{"compound": "α-quartz SiO2(10-10) with 7.6 vicinal silanols per nm²", "system": "band of the Si-O stretch of OH bonded to Si (one mode per cell) at the reacting site before the step O-H* + SiMe3(NMe2) → O-SiMe3* + HNMe2, 1.3 nm² cell", "method": "rev-vdW-DF2", "mean length of the stretching bonds [Å]": 1.649}